PbZrO2I2 in P4mm, tetragonal by SevenNet-0+D3(BJ) (machine-learned potential) => G_VRH 21.47 GPa, Young's modulus (Voigt–Reuss–Hill average) 54.99 GPa, elastic modulus C11 110.5 GPa, elastic modulus C12 41.69 GPa, elastic modulus C13 19.76 GPa, elastic modulus C33 43.13 GPa